We ran SevenNet-l3i5 (machine-learned potential) on CoAgAl2 in No. 123 and found that its Hill shear modulus is 33.46 GPa, its Young's modulus (Voigt–Reuss–Hill average) is 92.39 GPa, its C11 is 205.9 GPa, its C12 is 122.5 GPa, its C13 is 102.7 GPa and its C33 is 135.4 GPa.

We ran DFT-LDA on GeCO4 in No. 216 and found that its volume is 14.5 Å³/atom.